Computed values

Crystal	Case	Method	Remark	Result
clean Rh(111)	ordered monolayer of the alkyne C12H5F17 (R-C≡CH → RCC* + ½ H2, R = 1H,1H,2H,2H-perfluorodecyl), surface density 2.68 molecules per nm², 1 in each cell	rev-vdW-DF2	this kind of calculation missed its lab check; such changes were mostly too negative	work function difference (coated minus uncoated) -0.16 eV
clean Pd(111)	ordered monolayer of the amine C12H27N (R-NH2 → RNH2*, R = dodecyl), surface density 3.81 molecules per nm², 1 in each cell	rev-vdW-DF2	this kind of calculation missed its lab check; r2SCAN+rVV10's magnetism here may be an artefact; such changes were mostly too negative	work function difference (coated minus uncoated) -2.75 eV
bare ZnO(10-10) in the wurtzite structure	ordered monolayer of the phosphonic acid C2H7O3P (R-PO(OH)2 → RPO3H* + H*, R = ethyl, H* on a surface anion), surface density 2.39 molecules per nm², 2 in each cell	r2SCAN+rVV10 on rev-vdW-DF2 geometries	this kind of calculation missed its lab check; such changes were mostly too negative; protons moved, so the layer isn't quite the equation's product	Φ_coated − Φ_uncoated (step in E_vac at zero band bending) -0.09 eV
clean rutile GeO2 (110) surface	ordered monolayer of the alcohol C18H38O (R-OH → RO* + H*, R = octadecyl, H* on a surface anion), surface density 3.74 molecules per nm², 2 in each cell	rev-vdW-DF2	this kind of calculation missed its lab check; sensitive to the slab's thickness; such changes were mostly too negative; protons moved, so the layer isn't quite the equation's product	Φ_coated − Φ_uncoated (step in E_vac at zero band bending) -2.28 eV